Crystal  Space group  System  Method  Result
ScIn$_{2}$GaO$_{6}$  No. 146  neutral V$_{\mathrm{In}}$ (site 2 of 2), 40-site supercell  r2SCAN meta-GGA  total spin moment m$_{s}$ of the cell 3 Bohr magnetons; maximum atom-resolved spin moment 0.486 Bohr magnetons
Bi$_{2}$Te$_{3}$  -  2D slab  HSE06 hybrid DFT  E$_{vac}$ − E$_{CBM}$ 4.43 eV
C  No. 166  2D slab, N = 4 layers  DFT-LDA  energy of cleavage 0.19 J/m²
NbMoTe$_{4}$  No. 187  -  r2SCAN+SOC  near-Fermi-level density of states (DOS, window half-width ≈ 0.4 eV) 0.442 states/eV per atom